Computed values

AlIr<sub>2</sub>Zr [P4/mmm]
functional: r²SCAN
λ at the reflectance dip: 660 nm
reflectance at the dip: 43 %

HfInNb<sub>4</sub> [Cmmm]
functional: r²SCAN
mean Bader charge on hafnium atoms: 0.85 e
mean Bader charge on niobium atoms: -0.05 e
mean Bader charge on indium atoms: -0.66 e

CoGaIrY<sub>2</sub> [Imm2]
functional: r²SCAN
elastic stiffness constant C<sub>44</sub>: 26.4 GPa
elastic stiffness constant C<sub>55</sub>: 53.1 GPa
elastic stiffness constant C<sub>66</sub>: 45.8 GPa

potassium hexafluoroplatinate(V) [R-3]
functional: r²SCAN
main component V<sub>zz</sub> of the EFG tensor at K: 0.96 ×10²¹ V/m²
asymmetry parameter η of the K EFG tensor: 0.00
modulus of the potassium nuclear quadrupole coupling e²Qq/h: 1.40 MHz
frequency of the uppermost K NQR line: 0.699 MHz
main component V<sub>zz</sub> of the EFG tensor at F: 21.3 ×10²¹ V/m²
asymmetry parameter η of the F EFG tensor: 0.14

Ca3AsBr3 [Pm-3m]
functional: r2SCAN+rVV10
effective mass of electrons: 0.50 m_0

Sm$_2$SiO$_4$Te [Pbcm, orthorhombic]
functional: r²SCAN
energy separation ΔE to the next valence band: 0.00 eV

tricopper silicide [Pmm2]
functional: r²SCAN
elastic stiffness constant C<sub>44</sub>: 57.4 GPa
elastic stiffness constant C<sub>55</sub>: 55.8 GPa
elastic stiffness constant C<sub>66</sub>: 69.9 GPa

Cs<sub>2</sub>Pb<sub>3</sub> [C2/c]
functional: r2SCAN+SOC
spin-splitting energy ΔE (VB): 0.00 meV
valence-band spin-splitting coefficient α: 0.00 eV Å
CB spin splitting: 0.00 meV
spin-splitting strength α in the conduction band: 0.00 eV Å

V3Br8 [R-3m]
functional: HSE
calculated band-gap energy: 0.8 eV

PuP2O7 [Pa-3]
functional: r²SCAN
average volume per atom: 17 A^3/atom

La<sub>3</sub>PtSb [Pnma]
functional: r2SCAN+rVV10
average QTAIM atomic volume of La: 26.3 Å3
average QTAIM atomic volume of Pt: 36.5 Å3
average QTAIM atomic volume of Sb: 41.6 Å3

CoS<sub>6</sub>Ta<sub>2</sub> [C2/m]
functional: r2SCAN+rVV10
G-modulus: 26.9 GPa
Young's modulus: 67.8 GPa
Poisson's ratio (μ): 0.26
density: 5.93 g cm⁻³
bulk modulus of elasticity: 32.6 GPa
Ranganathan–Ostoja-Starzewski anisotropy index: 5.7